Computed values

We ran hybrid DFT (HSE06) on Al on Si's site next to Ga on Si's site in diamond cubic Si (Fd-3m) (charge -1, spin 1/2, about C3v symmetry, nucleus: Si with 4 Si at 2.35 to 2.36 Å, 6.09 Å from the atom with the most spin, mean of 3 alike) (remark: the isotropic part lacks core polarization) and found that its weakest principal silicon-29 hyperfine coupling is -11.3 MHz, its median-magnitude eigenvalue of A(²⁹Si) is -11.7 MHz and its ²⁹Si HF tensor principal value A_ii (largest in magnitude) is -21.5 MHz.